## HfZr4N5 [R-3m], +1.5% uniaxial strain along [0001]
PBE results
cell parameter a: 3.223 Å
c-axis lattice parameter: 40.41 Å
ρ<sub>calc</sub>: 8.405 g/cm³
avg. NN distance r<sub>NN</sub>: 2.286 Å
shortest Hf–neighbor distance in the first coordination shell: 2.260 Å
longest center-to-vertex distance in the Hf coordination polyhedron: 2.260 Å

## alpha-Li<sub>3</sub>N
PBEsol results
cell parameter a: 3.609 Å
c-axis lattice parameter: 3.849 Å
ρ<sub>calc</sub>: 1.332 g/cm³
avg. NN distance r<sub>NN</sub>: 2.004 Å
experimental value: a = 3.665, c = 3.889 Å, density = 1.27 g/cm³